{"formula": "orthorhombic Rh3PdSi2", "sg": "Pmc2_1, orthorhombic", "xc": "r²SCAN", "free-carrier plasma frequency [eV]": 3.20, "square root of the mean-square Fermi velocity [×10⁵ m/s]": 3.07, "ρ0λ product [×10⁻¹⁶ Ω m²]": 16.4, "smallest principal plasma frequency [eV]": 2.51, "largest principal plasma frequency [eV]": 4.23, "resistivity–mean free path product along the best axis [×10⁻¹⁶ Ω m²]": 10.4}